Computed values

BaRh2Sn (space group R-3m) (-1.5% uniaxial strain along [0001]) was studied in DFT (r2SCAN) (remark: without LO-TO splitting), where its ω_max(Γ) equals 209 1/cm.
Within r2SCAN+D3(BJ), LuAlCl6 (space group C2) (remark: without LO-TO splitting) is found to have an ω_max(Γ) of 363 1/cm.
TaNbCTe2 (space group C2/m) was studied in rVV10 (remark: without LO-TO splitting), where its ω_max(Γ) equals 549 1/cm.
Ag2HgPbSe2Te2 (space group Fmm2) was studied in DFT-PBEsol (remark: without LO-TO splitting), where its ω_max(Γ) equals 166 1/cm.